Task: estimate the rev-vdW-DF2 result for V3P (#86).
Answer: minimum P-V distance 2.356 Å and d_min(V-V) 2.280 Å